DFT results

* InAlSb2 (P3m1, No. 156), point defect v_In^0 (site 1 of 3), 36-atom cell: DFT-r2SCAN (remark: doubtful: the moment doesn't fit the electron count, so bands are partly filled on this k-mesh) net spin moment of the cell 0.554 μB, largest spin moment on one atom 0.053 μB
* PbCdSSe (R3m, No. 160): DFT-PBE volume 30 Å³ per atom
* WMoIn2As2 (C2/m): optB86b-vdW (remark: doubtful: it includes the strain energy of another functional's geometry) formation energy 0.3 eV per atom
* (11-20)-oriented TiAlN2 surface (P3m1, No. 156), 6.3 Å film: DFT-PBEsol electron affinity 3.2 eV
* In2Al3AsSb4 (R3m, No. 160): PBE+D3(BJ) calculated band gap 0.0 eV
* (010)-oriented As2STe2 surface (Cm, No. 8), 5.9 Å film: DFT-PBEsol electron affinity 4.4 eV
* MgY2Ge2 (P4/mbm, No. 127): DFT-PBE density of states within about 0.4 eV of the Fermi level 0.313 states/eV per atom
* oP10-FeB4, point defect C_B (7-fold site), 3.12% C: DFT-PBEsol density of states within about 0.4 eV of the Fermi level 0.346 states/eV per atom
* Ge5Sn (P2/m, No. 10): DFT-PBEsol density of states within about 0.4 eV of the Fermi level 0.076 states/eV per atom
* InP, slab cut parallel to the (110) plane, about 8 Å thick, with Sb for the outermost P: RPBE ionization energy 4.1 eV
* CSi7 (Cm), (010) surface, 9.1 Å film: DFT-r2SCAN surface energy 1.3 J/m²
* CuGaSSe (P3m1, No. 156): DFT-PBE density of states within about 0.2 eV of the Fermi level 0.260 states/eV per atom, mean Fermi velocity 2.391 10⁵ m/s
* HfWO5 (Pmc21): DFT-r2SCAN calculated widest gap near the Fermi level 2.644 eV, calculated gap between filled and empty levels 2.644 eV
* Hg2PBr (R3m, No. 160), isolated sheet, 3 layers: PBE+D3(BJ) cleavage energy 0.3 J/m²
* MgZnSe2 (R3m), (11-20) surface, 16.6 Å film: DFT-PBE surface energy 0.4 J/m²
* GeSi2N4 (P21/m, No. 11), point defect C_N (site 2 of 4), 1 in 16: DFT (LDA) lattice constant a 7.745 Å, lattice constant b 2.969 Å, lattice constant c 7.766 Å, mean distance from the doped site to its 3 nearest neighbours 1.804 Å, change in volume per atom 1.318 %
* WMoAl10 (P312, No. 149), point defect v_Al^0 (site 2 of 5), 36-atom cell, from the pure elements: DFT-PBEsol formation energy 2.0 eV
* Ti4Ni3PtSi4 (P-43m, No. 215): PET-OMat-S (machine-learned potential) shear modulus (Hill average) 87.66 GPa, Young's modulus (Hill average) 221.5 GPa, highest zone-centre vibration of the computed cell 396.7 cm⁻¹, energy of mixing from TiNiSi and TiPtSi in the F-43m structure 9.813 meV/atom, Poisson's ratio (Hill average) 0.264, longitudinal speed of sound in a polycrystal 6.652 km/s
* V2FePd (P4/mmm, No. 123): DFT-PBE lowest optical phonon at the zone centre (negative if imaginary) 65.77 cm⁻¹
* (100)-oriented TaAs surface (I41md, No. 109), 6.9 Å film: DFT-PBE mean distance to the nearest neighbour 2.576 Å, distance between the film's outermost nuclei 5.652 Å, shortest distance between two atoms 2.473 Å
* Al5P3As2 (R3m, No. 160): PBE0 calculated widest gap near the Fermi level 2.725 eV, calculated gap between filled and empty levels 2.725 eV
* InGa2PAs2 (Imm2, No. 44): DFT (LDA) (remark: doubtful: it includes the strain energy of another functional's geometry) energy of mixing from Ga3PAs2 and In3PAs2 in the Imm2 structure 4.480 meV/atom
* 4H-SnS2, isolated sheet, 1 layer: PET-MAD-S 1.6+D3(BJ) (machine-learned potential) cleavage energy 0.3 J/m²
* HfZrN (Pmn21, No. 31): DFT-r2SCAN density of states within about 0.4 eV of the Fermi level 0.412 states/eV per atom